Calculated properties

Compound, System, Functional, Remark, Result
a-InGaZnO4 obtained at a quenching rate of 3 K ps⁻¹, "Ga atom (bonded to 4 O at 1.80 to 1.92 Å), no defects, quench #7", HSE06 on r2SCAN geometries, such values missed their lab check; a learned potential made the glass, nuclear quadrupole coupling constant C_Q of ⁷¹Ga 21.2 MHz
a-SiO2 functionalized with OH at 4.1 groups/nm², "N atom (in C7H20NSi, which has no bond to the surface; bonded to H, 2 C and Si; donating an H bond to O) of reacted SiMe3(NEt2) (turned into C7H20NSi (with H from the slab, with no bond to the surface)), adsorbed at an areal density of 0.69/nm²", HSE06 ΔSCF on r2SCAN+rVV10 geometries, "its lab check passed, but had no case like this; one small patch, and a learned potential made the glass; the surface is metastable, as it has a lower form; other products may be lower", "N 1s core ionization energy (relative to the vacuum level of the surface with no adsorbate, calibrated using one experimental peak) 406.02 eV"
gaseous Se(NHMe)2⁻, "doublet, in loosely held pieces, anion of: bis(methylamido)selenium", ωB97X-D3(BJ), the ion is at best metastable, minimum internuclear distance r_min(Se–N) 1.926 angstrom
"initially bare amorphous HfO2, after replacing 5.0 O per nm² by 2 Br each", 1.20 nm² cell, r2SCAN+rVV10, "a rebuilt layer, which a real surface needn't reach; one patch of a glass that a learned potential made", "mean QTAIM (Bader) atomic charge in the starting surface, surface Hf subsequently bonded to 1 added Br 2.68 e; average Bader charge on surface Hf atoms with 1 added Br, after surface modification 2.66 e; d_bb(Hf–O), mean over intact back bonds, before modification, surface Hf bonded to 1 added Br 2.156 angstrom; mean interatomic distance along intact Hf–O back bonds in the modified surface, for surface Hf binding 1 added Br 2.110 angstrom"